Computed values

| Compound | Space group | System | Functional | Remark | Result |
|---|---|---|---|---|---|
| silicon (Si) | - | Nᵢ–Cᵢ, μ_tot(q = 0) = 1 μB, μ_tot(q = -1) = 0 μB | hybrid DFT (HSE06) | such values missed their lab check | lattice relaxation energy in charge state 0, starting from the relaxed structure of charge state -1 0.09 eV; SHR in charge state 0, from the geometry of charge state -1 2.5; 1D effective phonon energy ħΩ, charge 0, 0/-1 CCD 36 meV; lattice relaxation energy in charge state -1, starting from the relaxed structure of charge state 0 0.09 eV; SHR in charge state -1, from the geometry of charge state 0 2.5; 1D effective phonon energy ħΩ, charge -1, 0/-1 CCD 37 meV |
| zinc(II) oxide (ZnO) | - | As_Zn, μ_tot(q = +3) = 0 μB, μ_tot(q = +2) = 1 μB | HISS | one charge is never the lowest (negative U); from an extrapolated curve; such values missed their lab check | lattice relaxation energy in charge state +2, starting from the relaxed structure of charge state +3 1.51 eV; SHR in charge state +2, from the geometry of charge state +3 39 |
| zinc blende silicon carbide | - | Pt_Si, μ_tot(q = 0) = 2 μB, μ_tot(q = -1) = 3 μB | hybrid DFT (HSE06) | the spin is unsure; such values missed their lab check | lattice relaxation energy in charge state 0, starting from the relaxed structure of charge state -1 0.29 eV; SHR in charge state 0, from the geometry of charge state -1 4.4; 1D effective phonon energy ħΩ, charge 0, 0/-1 CCD 55 meV; lattice relaxation energy in charge state -1, starting from the relaxed structure of charge state 0 0.30 eV; SHR in charge state -1, from the geometry of charge state 0 4.5; 1D effective phonon energy ħΩ, charge -1, 0/-1 CCD 58 meV |
| α-aluminum oxide | R3̄c | Tc_Al, μ_tot(q = +3) = 1 μB, μ_tot(q = +2) = 2 μB | HISS | such values missed their lab check | lattice relaxation energy in charge state +3, starting from the relaxed structure of charge state +2 1.18 eV; SHR in charge state +3, from the geometry of charge state +2 15; 1D effective phonon energy ħΩ, charge +3, +3/+2 CCD 70 meV; lattice relaxation energy in charge state +2, starting from the relaxed structure of charge state +3 1.23 eV; SHR in charge state +2, from the geometry of charge state +3 15; 1D effective phonon energy ħΩ, charge +2, +3/+2 CCD 71 meV |
| aluminum nitride (AlN) | - | V_N–Hf_Al, μ_tot(q = -1) = 1 μB, μ_tot(q = -2) = 0 μB | DFT (r2SCAN) | such values missed their lab check | lattice relaxation energy in charge state -1, starting from the relaxed structure of charge state -2 0.64 eV; SHR in charge state -1, from the geometry of charge state -2 11; 1D effective phonon energy ħΩ, charge -1, -1/-2 CCD 49 meV; lattice relaxation energy in charge state -2, starting from the relaxed structure of charge state -1 0.62 eV; SHR in charge state -2, from the geometry of charge state -1 10; 1D effective phonon energy ħΩ, charge -2, -1/-2 CCD 50 meV |
| m-zirconium dioxide | - | Ir_Zr, μ_tot(q = +1) = 2 μB, μ_tot(q = 0) = 1 μB | HISS | the spin is unsure; such values missed their lab check | lattice relaxation energy in charge state +1, starting from the relaxed structure of charge state 0 0.92 eV; SHR in charge state +1, from the geometry of charge state 0 17; 1D effective phonon energy ħΩ, charge +1, +1/0 CCD 48 meV; lattice relaxation energy in charge state 0, starting from the relaxed structure of charge state +1 0.95 eV; SHR in charge state 0, from the geometry of charge state +1 18; 1D effective phonon energy ħΩ, charge 0, +1/0 CCD 47 meV |
| beta-Si3N4 | P63/m | C on Si's site, net spin 1 μB at charge -1 and 0 μB at charge -2 | DD-r2SCAN | one charge is never the lowest (negative U); such values missed their lab check | lattice relaxation energy in charge state -1, starting from the relaxed structure of charge state -2 2.13 eV; SHR in charge state -1, from the geometry of charge state -2 37; 1D effective phonon energy ħΩ, charge -1, -1/-2 CCD 54 meV; lattice relaxation energy in charge state -2, starting from the relaxed structure of charge state -1 1.77 eV; SHR in charge state -2, from the geometry of charge state -1 21; 1D effective phonon energy ħΩ, charge -2, -1/-2 CCD 81 meV |
| monoclinic hafnia | - | Ti_Hf–F_O, O site in a shell of 3 Hf, mean radius 2.08 Å, charge states +1 and 0 with net moments of 0 μB and 1 μB respectively, the 0 state being metastable | DFT (r2SCAN) | such values missed their lab check | lattice relaxation energy in charge state +1, starting from the relaxed structure of charge state 0 0.96 eV; SHR in charge state +1, from the geometry of charge state 0 18; 1D effective phonon energy ħΩ, charge +1, +1/0 CCD 46 meV; lattice relaxation energy in charge state 0, starting from the relaxed structure of charge state +1 0.97 eV; SHR in charge state 0, from the geometry of charge state +1 19; 1D effective phonon energy ħΩ, charge 0, +1/0 CCD 44 meV |